First-principles data

the gas-phase dissociative ionization e⁻ + GeCl3(NiPr2) → GeCl3⁺ + NiPr2 + 2 e⁻ by PBE0-D3(BJ)//ωB97X-D3(BJ) (remark: not checked against measurements) => thermochemical threshold energy at 0 K 11.40 eV
gas-phase DEA reaction SiCl$_3$(SH) + e⁻ → SiCl$_2$(SH)⁻ + Cl by CCSD(T)//ωB97X-D3(BJ) (remark: not checked against measurements) => thermochemical threshold energy at 0 K 1.94 eV